Calculated properties

Q: What does r²SCAN+SOC give for rhombohedral La-Rh-Co compound La8Rh3Co [R-3m]?
A: The N(E) within ~0.4 eV of EF is 0.936 states/eV per atom.

Q: What does DFT-HSE06 give for a nitrogen dopant on a tellurium site (site 2 of 2) in mitrofanovite Pt3Te4 (substituted fraction x = 1/16)?
A: The N(E) within ~0.4 eV of EF is 0.264 states/eV per atom.